With PBEsol, we obtain for CuBiTeSe in #26 a calculated electronic band gap of 0.0 eV.
With PBE, we obtain for MnPtCoNi5 in #47 a total magnetic moment per atom of 1.0 μB per atom.
With PBEsol, we obtain for LaNi2Ge2 in #139 an electronic density of states near the Fermi level (within about 0.2 eV) of 0.823 states/eV per atom.
With TASK, we obtain for SrCN2 in R-3m (on the lattice of CaCN2) a calculated electronic band gap of 5.5 eV.
Calculations on ordered Sn0.75Ge0.25O2 in #65 with PBE yield a volume per atom of 12 A^3/atom.
Calculations on PNbAs2I2 in #44 with PBE (remark: doubtful: the average over energy may be far from the value at the Fermi level itself, and can even change the other way) yield an electronic density of states near the Fermi level (within about 0.4 eV) of 0.421 states/eV per atom.
Calculations on ZnSiN2 in P3m1 (-1% uniaxial strain along [0001]) with PBEsol yield an energy relative to the unstrained structure of 1.244 meV per atom and a σ (uniaxial, tension positive) of -3.693 GPa.
Calculations on calcium hydride fluoride in #216 with PBEsol yield a volume per atom of 13 A^3/atom.